Simulation summary

CpH on Mo(110)
functional: optB88-vdW//rev-vdW-DF2
remark: the same calculation in rev-vdW-DF2 missed its lab check on binding energies
harmonic Gibbs free energy of adsorption at 10 Pa and 200 °C: -1.05 eV
harmonic Gibbs free energy of adsorption at 10 Pa and 300 °C: -0.77 eV
harmonic Gibbs free energy of adsorption at 10 Pa and 400 °C: -0.49 eV